## beta-Si3N4, zirconium-on-silicon substitution, charge -1, spin 1/2, about Cs symmetry, nucleus: N with 3 Si at 1.73 to 1.76 Å, 3.16 Å from the atom with the most spin
PBEsol on HSE06 geometries results
isotropic ¹⁴N hyperfine coupling a: 23.6 MHz
axial ¹⁴N hyperfine coupling b (A∥ = a + 2b): 1.25 MHz
quadrupole coupling eQVzz/h of ¹⁴N: -2.00 MHz
net spin on the atom (in its Voronoi cell): 0.049 electrons